Simulation summary

## MoTeSe (Pnma)
r2SCAN results
theoretical density: 6.74 g/cm^3
energy relative to competing phases: 12 meV atom⁻¹
energy of cohesion: 3.99 eV/atom

## Li3GaF6 (R3)
PBEsol results
formation enthalpy: -2.86 eV/atom